Simulation summary

| Compound | System | Theory | Remark | Fermi level, counted upwards from the conduction band minimum, at which the ion takes two electrons and parts into a neutral O vacancy and a distant ion (charge +1) [eV] |
|---|---|---|---|---|
| one Cl atom replacing one O atom in a-InGaZnO<sub>4</sub> | fourfold O site in the pristine host, with Ga at 1.92 Å and Zn at 1.94, 1.99 and 2.06 Å | DD-PBE0 | a learned potential made the glass; not checked against measurements; one site in one model | 0.63 |